DFT results

Compound; System; Theory; Remark; Result
hydrogen-terminated Si(001)-2×1 surface; reaction GeH2(g) + H* → GeH3* (insertion in a surface bond) at a surface Ge atom next to Si, cell cross-section 2.36 nm² parallel to the surface; transition-state theory on ωB97M-V//r2SCAN+rVV10 with a CCSD(T) cluster correction; not checked against measurements; "log10 k_ads→TS (k in s⁻¹) at 400 °C 11.6; log10 k_ads→TS (k in s⁻¹) at 600 °C 12.1; log10 k_ads→TS (k in s⁻¹) at 800 °C 12.4"
Si(100)-(2×1), with one H on each dimer atom; reaction Si-H* + Hf(MeCp)2Me(OMe) → Si-Hf(MeCp)2(OMe)* + CH4 (ligand exchange on a hydrogen-ended surface), 1.18 nm² cell; transition-state theory on rev-vdW-DF2//r2SCAN+rVV10; not checked against measurements; "log10 k_ads→TS (k in s⁻¹) at 100 °C -3.4; log10 k_ads→TS (k in s⁻¹) at 200 °C 0.2; log10 k_ads→TS (k in s⁻¹) at 300 °C 2.5; log10 k_ads→TS (k in s⁻¹) at 400 °C 4.1"
α-cristobalite SiO2(101) with 4.9 single silanols per nm²; reaction O-H* + GaMe3 → O-GaMe2* + CH4 (first ligand exchange), 1.63 nm² cell; transition-state theory on r2SCAN+rVV10; this method missed its lab check on barriers; "log10 k_ads→TS (k in s⁻¹) at 300 °C 7.6; log10 k_ads→TS (k in s⁻¹) at 400 °C 8.4"